DFT results

DFT (r2SCAN) gives VCo$_{2}$Zn (#225) a real part ε$_{1}$ of the complex permittivity for 633 nm light of 15 and an ε$_{2}$ at 633 nm of 32.

r2SCAN+U predicts that CaCuMg6O8 (P4/mmm) has a real part ε$_{1}$ of the complex permittivity for 633 nm light of 2.9 and an ε$_{2}$ at 633 nm of 0.22.